Simulation summary

Formula & System & Functional & Remark & Stable charge state q for any E_F in the a-InGa3Zn2O8 gap [e] \\
\hline
Mg_Al defect near the interface between amorphous Al2O3 and the amorphous InGa3Zn2O8 beneath it & site in the amorphous InGa3Zn2O8 film, 0.0 Å off interface 1, CN = 5 (O) & DFT (r2SCAN) & one site in one model; shallow levels aren't counted & -1 \\